- Sc₂VRh₅B₂ in P4/mbm, No. 127: r²SCAN calculated band gap 0.0 eV
- NiPd₄Ag in P4/mmm, No. 123: r²SCAN electronic density of states at the Fermi level N(E_F) 0.61 per eV per atom
- Er5Au2Sb in I4/mcm: r²SCAN (remark: 4f levels left out) calculated band gap 0.0 eV
- Hf₃Ir₂Au₃ in P6̄2m, No. 189: r²SCAN shortest Hf–Ir distance 2.72 angstrom, Au–Au nearest-neighbor distance 2.88 angstrom
- digallium pentatelluride in Cmc2₁, No. 36: r2SCAN + SOC valence-band spin splitting 97 meV, linear-in-k valence-band spin-splitting parameter 1.4 eV Å, spin splitting Δ_CB 7 meV, spin-splitting coefficient α for conduction electrons 0.22 eV Å
- rhombohedral iron trifluoride in R3̄c, No. 167: HSE largest unsigned sphere-projected magnetic moment among iron sites 4.12 μB [measured: ordered moment = 4.45 μB (rhombohedral, for Fe, neutron diffraction)]
- MoPt₅ in Cmmm, No. 65: r²SCAN CIE L* 87, color coordinate a* 0.00, CIELAB b* 1, chroma (C*_ab) 2
- HfCuSn in P6₃mc, No. 186: r²SCAN real part of the relative permittivity at 633 nm 4.1, imaginary dielectric function ε_2(633 nm) 18
- La₃Pt₂P₄ in C2/m, No. 12: r²SCAN imaginary part of the dielectric constant due to interband transitions at 3 eV 12, imaginary part of the dielectric constant due to interband transitions at 5 eV 7.6
- SrAu₂Zn₂ in I4/mmm, No. 139: r²SCAN elastic tensor component C11 87.0 GPa, elastic tensor component C12 54.7 GPa, elastic tensor component C13 68.0 GPa, elastic tensor component C33 101 GPa, elastic tensor component C44 22.3 GPa, elastic tensor component C66 11.0 GPa
- Sr₂ZnBiSb in Cmc2₁, No. 36: HSE calculated band gap 0.8 eV
- GeSi₃ in P4̄m2, No. 115: r²SCAN bulk modulus 91 GPa
- Y2Fe5B4 in Fmmm: r²SCAN (remark: metallic, and in good metals electrons carry most of the heat) ratio of bulk to shear moduli (K/G) 1.77, longitudinal sound velocity v_L 6.67 km s⁻¹, transverse acoustic velocity 3.79 km s⁻¹, Debye-averaged speed of sound 4.21 km s⁻¹, characteristic Debye temperature Θ 549 K, glass limit of κ_lat 1.5 W m-1 K-1
- CaAg₂TiS₄ in I4̄2m, No. 121: r²SCAN enthalpy of formation -1.2 eV per atom
- SrYb(CN2)Cl2 in Cm: r²SCAN electron m* (∥ b) 0.42 m0, m_e* at 8° from [101] 0.48 m0, electron m* at 23° relative to the c axis 0.71 m0
- RbK2AsBr6 in R3: r2SCAN+rVV10 energy above the ground-state hull 73 meV atom⁻¹, cohesive energy 2.80 eV per atom, crystal density 3.27 g/cc
- FrKTl₂Cl₈ in I4̄, No. 82: HSE calculated smallest valence-to-conduction band separation at the same k-point 3.77 eV, calculated band gap with SOC 3.70 eV, calculated smallest direct gap including spin–orbit coupling (SOC) 3.70 eV
- Ba4Bi3F17 in P1: r²SCAN effective mass of holes at 7° to the a-axis 5.1 m0, effective hole mass 6° away from the [011̄] direction 7.2 m0, effective hole mass 12° away from the [11̄1̄] direction 21 m0
- Rb₄PaNp₃O₁₂ in C2/m, No. 12: r2SCAN shifted to the HSE06 gap direct absorption onset at α = 1 μm⁻¹ 3.30 eV, calculated E_onset − E_g 0.25 eV, direct absorption onset at α = 10 μm⁻¹ 3.33 eV, α at 589 nm (direct transitions only) 0.00 per μm, theoretical maximum power conversion efficiency of a 0.5 μm thick solar cell from direct absorption 1.9 %
- β-Cs₂I₄O₁₁: r2SCAN shifted to the HSE06 gap index of refraction along b at a wavelength of 589 nm 1.95, index of refraction at 589 nm for light polarized 22° from the c-axis 1.96, n (λ = 589 nm, E at 54° to a) 2.00
- La₂Fe₂C₃ in C2/m, No. 12: r²SCAN (remark: metallic, and in good metals electrons carry most of the heat) ratio of bulk to shear moduli (K/G) 1.93, longitudinal sound velocity v_L 5.03 km s⁻¹, transverse acoustic velocity 2.79 km s⁻¹, Debye-averaged speed of sound 3.11 km s⁻¹, characteristic Debye temperature Θ 376 K, glass limit of κ_lat 0.98 W m-1 K-1
- La₃PdCu₂In₃ in P6̄2m, No. 189: r²SCAN Cu 3d PDOS per atom integrated over occupied states 9.7, barycentre of the filled part of the Cu 3d band referenced to the Fermi energy -3.23 eV, In 5s PDOS per atom integrated over occupied states 1.1, barycentre of the filled part of the In 5s band referenced to the Fermi energy -5.55 eV, In 5p PDOS per atom integrated over occupied states 2.2, barycentre of the filled part of the In 5p band referenced to the Fermi energy -2.02 eV
- YPd2Pt3 in P6/mmm: r²SCAN imaginary part of the dielectric constant due to interband transitions at 3 eV 12, imaginary part of the dielectric constant due to interband transitions at 5 eV 5.9
- NaTlAs₂O₆ in C2/c, No. 15: r²SCAN zz component of the As electric-field-gradient tensor in its principal axis system -19.1 ×10²¹ V/m², asymmetry parameter η of the As EFG tensor 0.52, modulus of the arsenic nuclear quadrupole coupling e²Qq/h 144 MHz, As NQR frequency ν_NQR (highest line) 75.1 MHz